DFT results

| crystal | method | remark | result |
|---|---|---|---|
| Σ51 (117)[1-10] symmetric tilt grain boundary in CsCl-type IrAl | RPBE | not checked against measurements | σ_GB (grain boundary energy) 1.105 J m⁻² |
| Σ5 (110)/(7-10)[001] asymmetric tilt grain boundary in bcc W | PBEsol | the same calculation in r2SCAN missed its lab check | σ_GB (grain boundary energy) 2.751 J m⁻² |
| Σ49 (9-14)[11-2] symmetric tilt grain boundary in fcc Rh | PBEsol | the same calculation in r2SCAN missed its lab check | σ_GB (grain boundary energy) 1.806 J m⁻² |
| Σ13 (510)[001] symmetric tilt grain boundary in θ-CuAl2 | r2SCAN | not checked against measurements; may include another fault beside the boundary; a lower structure may exist | grain boundary formation energy 0.468 J m⁻²; interface excess volume per area 0.03 Å |